Q: What does PBEsol give for GaAlP$_{2}$ (gallium aluminum phosphide) [R3m, No. 160]?
A: The shear modulus (Hill average) is 46.95 GPa, the Young's modulus (Hill average) is 117.3 GPa, the elastic constant C11 is 145.5 GPa, the elastic constant C12 is 46.49 GPa and the elastic constant C13 is 34.47 GPa.

Q: What does LAK give for MgCd2ZnO4 [Pm] (+2.4% biaxial strain in the (001) plane)?
A: The calculated smallest direct gap is 1.157 eV.